PBEsol run on Cu diffusion along the Rh(111)/β-Si3N4(0001) coincidence interface, periodic interface cell with 25:3 surface cells, 30° between the lattices, Si3N4 strain 2% × 2% (remark: the same calculation in r2SCAN missed its lab check; an idealized interface) finished: activation energy for migration of the Cu–vacancy pair on Rh sites along [-101] = 2.21 eV, activation energy for migration of the Cu–vacancy pair on Rh sites along [1-21] = 2.21 eV, Cu interstitial(cy) migration barrier along [-101] = 2.40 eV, Cu interstitial(cy) migration barrier along [1-21] = 2.40 eV
RPBE run on Cu diffusion along the Σ11 (113)[1-10] symmetric tilt grain boundary in fcc Rh (remark: the same calculation in r2SCAN missed its lab check) finished: activation energy for migration of the Cu–vacancy pair on Rh sites along [1-10] = 0.84 eV, activation energy for migration of the Cu–vacancy pair on Rh sites along [33-2] = 1.47 eV, Cu interstitial(cy) migration barrier along [1-10] = 1.61 eV, Cu interstitial(cy) migration barrier along [33-2] = 1.61 eV